DFT results

Within optB88-vdW//rev-vdW-DF2, BH3 adsorbed at Rh(111) with 2.5 nm⁻² of pre-adsorbed Me-amd (1.57 nm² cell, Me-amd: N,N'-dimethylacetamidinate) (remark: the same calculation in rev-vdW-DF2 missed its lab check on clean surfaces; the clean surface's cell may differ in width) is found to have an adsorption energy difference from the bare surface (positive if weaker) of -0.02 eV.
Co(acac)2 adsorbed on Si-terminated CoSi2(111) precovered with 4.7 I per nm² (1.49 nm² cell, acac: acetylacetonate) was studied in r2SCAN+rVV10//rev-vdW-DF2 (remark: the same calculation in rev-vdW-DF2 missed its lab check on clean surfaces; may be bound too weakly, as this method favours another spin; it binds differently on the clean surface), where its adsorption energy difference from the bare surface (positive if weaker) equals 1.35 eV.
atomic H adsorbed on Ni/Si-terminated NiSi(111) precovered with 1.3 iPr-amd per nm² (1.54 nm² cell, iPr-amd: N,N'-diisopropylacetamidinate) was studied in RPBE//rev-vdW-DF2 (remark: the same calculation in rev-vdW-DF2 missed its lab check on clean surfaces; the clean surface's cell may differ in width), where its adsorption energy difference from the bare surface (positive if weaker) equals 0.05 eV.
Within optB88-vdW//rev-vdW-DF2, NH2NH on Mo(321) precovered with 1.2 ethylbenzene molecules per nm² (1.67 nm² cell, PhEt: ethylbenzene) (remark: the same calculation in rev-vdW-DF2 missed its lab check on clean surfaces; the clean surface's cell may differ in width) is found to have an adsorption energy difference from the bare surface (positive if weaker) of 0.09 eV.